amorphous In-Ga-Zn oxide (In:Ga:Zn = 1:1:4), Zn atom (bonded to 5 O; 3.60 Å from the defect) at interstitial H (charge -1; as H on metal; nearest metals Zn at 1.6 Å, Ga at 2.2 Å, Ga at 2.6 Å, Ga at 3.0 Å and Zn at 3.1 Å) by r2SCAN meta-GGA (remark: not checked against measurements; a learned potential made the glass; usually not the lowest form at this charge; includes a lasting rearrangement of the glass; without the cell's charged background, about 0.2 eV higher per unit of positive charge; with the core hole its sign may differ) → Zn 1s BE shift (initial state only) vs. mean Zn BE of the defect-free film 0.01 eV, Zn 1s binding energy shift without final-state effects, relative to the same atom in the absence of the defect 0.10 eV